Calculated properties

When the gas-phase reaction Zr(NiPr2)(OMe)3 → Zr(NHiPr)(OMe)3 + propene is calculated with transition-state theory on CCSD(T)//PBE0-D3(BJ) (remark: not checked against measurements), the log10(k∞/s⁻¹) at 200 °C is -17.9, the log10(k∞/s⁻¹) at 300 °C is -12.5 and the log10(k∞/s⁻¹) at 400 °C is -8.7. We ran transition-state theory on ωB97M-V//PBE0-D3(BJ) on the gas-phase reaction PH2(NEt2) → PH2(NHEt) + C2H4 (remark: not checked against measurements) and found that its log10(k∞/s⁻¹) at 200 °C is -18.5, its log10(k∞/s⁻¹) at 300 °C is -12.9 and its log10(k∞/s⁻¹) at 400 °C is -9.0. We ran transition-state theory on ωB97M(2)//PBE0-D3(BJ) on the gas-phase reaction TaCl4(NEt2) → TaHCl4 + EtN=CHMe (remark: not checked against measurements; the saddle lies below the separated products) and found that its log10(k∞/s⁻¹) at 200 °C is -6.7, its log10(k∞/s⁻¹) at 300 °C is -3.2 and its log10(k∞/s⁻¹) at 400 °C is -0.7. We ran transition-state theory on ωB97M-V//PBE0-D3(BJ) on the gas-phase reaction GaH2(NEtMe) → GaH3 + MeN=CHMe (remark: not checked against measurements) and found that its log10(k∞/s⁻¹) at 200 °C is -3.4, its log10(k∞/s⁻¹) at 300 °C is -0.5 and its log10(k∞/s⁻¹) at 400 °C is 1.5. We ran transition-state theory on ωB97M(2)//PBE0-D3(BJ) on the gas-phase reaction P(OEt)3 → P(OH)(OEt)2 + C2H4 (remark: not checked against measurements) and found that its log10(k∞/s⁻¹) at 200 °C is -14.7, its log10(k∞/s⁻¹) at 300 °C is -9.8 and its log10(k∞/s⁻¹) at 400 °C is -6.3. When the gas-phase reaction Si(NHEt)(NMe2)3 → SiH(NMe2)3 + HN=CHMe is calculated with transition-state theory on r2SCAN-D4//PBE0-D3(BJ) (remark: not checked against measurements), the log10(k∞/s⁻¹) at 200 °C is -20.5, the log10(k∞/s⁻¹) at 300 °C is -14.6 and the log10(k∞/s⁻¹) at 400 °C is -10.5. We ran transition-state theory on ωB97M(2)//PBE0-D3(BJ) on the gas-phase reaction ZnMe(OtBu) → ZnMe(OH) + Me2C=CH2 (remark: not checked against measurements) and found that its log10(k∞/s⁻¹) at 200 °C is -14.4, its log10(k∞/s⁻¹) at 300 °C is -9.5 and its log10(k∞/s⁻¹) at 400 °C is -6.0. When the gas-phase reaction Hf(tBu)4 → HfH(tBu)3 + Me2C=CH2 is calculated with transition-state theory on r2SCAN-D4//PBE0-D3(BJ) (remark: not checked against measurements), the log10(k∞/s⁻¹) at 200 °C is -3.5, the log10(k∞/s⁻¹) at 300 °C is -0.5 and the log10(k∞/s⁻¹) at 400 °C is 1.6. When the gas-phase reaction Sr(NEtMe)2 → SrH(NEtMe) + MeN=CHMe is calculated with transition-state theory on ωB97M(2)//PBE0-D3(BJ) (remark: not checked against measurements; the saddle lies below the separated products), the log10(k∞/s⁻¹) at 200 °C is 3.0, the log10(k∞/s⁻¹) at 300 °C is 5.6 and the log10(k∞/s⁻¹) at 400 °C is 6.9. We ran transition-state theory on CCSD(T)//PBE0-D3(BJ) on the gas-phase reaction B(NEt2)3 → B(NHEt)(NEt2)2 + C2H4 (remark: not checked against measurements) and found that its log10(k∞/s⁻¹) at 200 °C is -19.0, its log10(k∞/s⁻¹) at 300 °C is -13.3 and its log10(k∞/s⁻¹) at 400 °C is -9.2. When the gas-phase reaction P(NiPr2)3 → P(NHiPr)(NiPr2)2 + propene is calculated with transition-state theory on r2SCAN-D4//PBE0-D3(BJ) (remark: not checked against measurements), the log10(k∞/s⁻¹) at 200 °C is -15.2, the log10(k∞/s⁻¹) at 300 °C is -10.1 and the log10(k∞/s⁻¹) at 400 °C is -6.6. We ran transition-state theory on PBE0-D3(BJ) on the gas-phase reaction Ge(NEtMe)2 → GeH(NEtMe) + MeN=CHMe (remark: not checked against measurements) and found that its log10(k∞/s⁻¹) at 200 °C is -2.3, its log10(k∞/s⁻¹) at 300 °C is 0.6 and its log10(k∞/s⁻¹) at 400 °C is 2.6. When the gas-phase reaction In(vinyl)Cl2 → InHCl2 + C2H2 is calculated with transition-state theory on r2SCAN-D4//PBE0-D3(BJ) (remark: not checked against measurements), the log10(k∞/s⁻¹) at 200 °C is -14.5, the log10(k∞/s⁻¹) at 300 °C is -9.6 and the log10(k∞/s⁻¹) at 400 °C is -6.1. We ran transition-state theory on PBE0-D3(BJ) on the gas-phase reaction Ti(NMe2)3(NiPr2) → TiH(NMe2)3 + iPrN=CMe2 (remark: not checked against measurements) and found that its log10(k∞/s⁻¹) at 200 °C is -7.2, its log10(k∞/s⁻¹) at 300 °C is -3.7 and its log10(k∞/s⁻¹) at 400 °C is -1.2. When the gas-phase reaction AlCl2(OiPr) → AlHCl2 + Me2CO is calculated with transition-state theory on ωB97M-V//PBE0-D3(BJ) (remark: not checked against measurements; the saddle lies below the separated products), the log10(k∞/s⁻¹) at 200 °C is -0.2, the log10(k∞/s⁻¹) at 300 °C is 2.2 and the log10(k∞/s⁻¹) at 400 °C is 3.9. We ran transition-state theory on ωB97M-V//PBE0-D3(BJ) on the gas-phase reaction BH2(OtBu) → BH + tBuOH (remark: not checked against measurements; the saddle lies below the separated products) and found that its log10(k∞/s⁻¹) at 200 °C is -36.7, its log10(k∞/s⁻¹) at 300 °C is -27.1 and its log10(k∞/s⁻¹) at 400 °C is -20.7. We ran transition-state theory on ωB97M-V//PBE0-D3(BJ) on the gas-phase reaction GeH3I → GeH2 + HI (remark: not checked against measurements; the saddle lies below the separated products) and found that its log10(k∞/s⁻¹) at 200 °C is -7.6, its log10(k∞/s⁻¹) at 300 °C is -3.7 and its log10(k∞/s⁻¹) at 400 °C is -0.9. We ran transition-state theory on CCSD(T)//PBE0-D3(BJ) on the gas-phase reaction PH2(SMe) → PH + MeSH (remark: not checked against measurements; the products need a change of spin) and found that its log10(k∞/s⁻¹) at 200 °C is -11.2, its log10(k∞/s⁻¹) at 300 °C is -6.9 and its log10(k∞/s⁻¹) at 400 °C is -3.8. When the gas-phase reaction PH2Br → PH + HBr is calculated with transition-state theory on PBE0-D3(BJ)//ωB97M-V (remark: not checked against measurements; the products need a change of spin), the log10(k∞/s⁻¹) at 200 °C is -18.1, the log10(k∞/s⁻¹) at 300 °C is -12.4 and the log10(k∞/s⁻¹) at 400 °C is -8.4. We ran transition-state theory on r2SCAN-D4//ωB97M-V on the gas-phase reaction Mo(O)HF2 → MoOF + HF (remark: not checked against measurements; the saddle lies below the separated products; the products need a change of spin) and found that its log10(k∞/s⁻¹) at 200 °C is -12.3, its log10(k∞/s⁻¹) at 300 °C is -7.8 and its log10(k∞/s⁻¹) at 400 °C is -4.6. We ran transition-state theory on CCSD(T)//PBE0-D3(BJ) on the gas-phase reaction Sn(OEt)4 → SnH(OEt)3 + MeCHO (remark: not checked against measurements) and found that its log10(k∞/s⁻¹) at 200 °C is -8.9, its log10(k∞/s⁻¹) at 300 °C is -4.9 and its log10(k∞/s⁻¹) at 400 °C is -2.1. We ran transition-state theory on PBE0-D3(BJ) on the gas-phase reaction GeH3(OiPr) → GeH2 + iPrOH (remark: not checked against measurements) and found that its log10(k∞/s⁻¹) at 200 °C is -11.5, its log10(k∞/s⁻¹) at 300 °C is -7.1 and its log10(k∞/s⁻¹) at 400 °C is -4.0. When the gas-phase reaction AsH2(vinyl) → AsH3 + C2H2 is calculated with transition-state theory on PBE0-D3(BJ) (remark: not checked against measurements), the log10(k∞/s⁻¹) at 200 °C is -26.0, the log10(k∞/s⁻¹) at 300 °C is -19.1 and the log10(k∞/s⁻¹) at 400 °C is -14.3. We ran transition-state theory on PBE0-D3(BJ) on the gas-phase reaction Si(nBu)F3 → SiHF3 + C4H8 (C4H8: 1-butene) (remark: not checked against measurements) and found that its log10(k∞/s⁻¹) at 200 °C is -22.4, its log10(k∞/s⁻¹) at 300 °C is -16.2 and its log10(k∞/s⁻¹) at 400 °C is -11.8. When the gas-phase reaction SbH2(OSiMe3) → SbH + SiMe3(OH) is calculated with transition-state theory on ωB97M(2)//PBE0-D3(BJ) (remark: not checked against measurements; the products need a change of spin), the log10(k∞/s⁻¹) at 200 °C is -9.6, the log10(k∞/s⁻¹) at 300 °C is -5.6 and the log10(k∞/s⁻¹) at 400 °C is -2.7. When the gas-phase reaction ZnHPh → Zn + C6H6 is calculated with transition-state theory on ωB97M-V//PBE0-D3(BJ) (remark: not checked against measurements; spin-contaminated), the log10(k∞/s⁻¹) at 200 °C is -24.2, the log10(k∞/s⁻¹) at 300 °C is -17.5 and the log10(k∞/s⁻¹) at 400 °C is -12.7. We ran transition-state theory on PBE0-D3(BJ)//ωB97M-V on the gas-phase reaction BH2(OMe) → BH3 + HCHO (remark: not checked against measurements; the saddle lies below the separated products) and found that its log10(k∞/s⁻¹) at 200 °C is -12.5, its log10(k∞/s⁻¹) at 300 °C is -7.8 and its log10(k∞/s⁻¹) at 400 °C is -4.6. We ran transition-state theory on ωB97M(2)//PBE0-D3(BJ) on the gas-phase reaction BH2(OMe) → BH + MeOH (remark: not checked against measurements; the saddle lies below the separated products) and found that its log10(k∞/s⁻¹) at 200 °C is -38.1, its log10(k∞/s⁻¹) at 300 °C is -28.5 and its log10(k∞/s⁻¹) at 400 °C is -22.1. We ran transition-state theory on CCSD(T)//PBE0-D3(BJ) on the gas-phase reaction ZnMe(StBu) → ZnMe(SH) + Me2C=CH2 (remark: not checked against measurements) and found that its log10(k∞/s⁻¹) at 200 °C is -12.7, its log10(k∞/s⁻¹) at 300 °C is -7.9 and its log10(k∞/s⁻¹) at 400 °C is -4.6. When the gas-phase reaction MoH(NMe2)3 → Mo(NMe2)2 + HNMe2 is calculated with transition-state theory on PBE0-D3(BJ) (remark: not checked against measurements; the saddle lies below the separated products; a ground state's spin is unsure; the products need a change of spin), the log10(k∞/s⁻¹) at 200 °C is -5.5, the log10(k∞/s⁻¹) at 300 °C is -2.3 and the log10(k∞/s⁻¹) at 400 °C is 0.0. We ran transition-state theory on CCSD(T)//PBE0-D3(BJ) on the gas-phase reaction HfCl3(NMe2) → HfHCl3 + MeN=CH2 (remark: not checked against measurements; the saddle lies below the separated products) and found that its log10(k∞/s⁻¹) at 200 °C is -8.3, its log10(k∞/s⁻¹) at 300 °C is -4.5 and its log10(k∞/s⁻¹) at 400 °C is -1.8. When the gas-phase reaction PH2Ph → PH + C6H6 is calculated with transition-state theory on PBE0-D3(BJ) (remark: not checked against measurements; a structure keeps a stray imaginary mode; the products need a change of spin), the log10(k∞/s⁻¹) at 200 °C is -12.6, the log10(k∞/s⁻¹) at 300 °C is -8.0 and the log10(k∞/s⁻¹) at 400 °C is -4.8.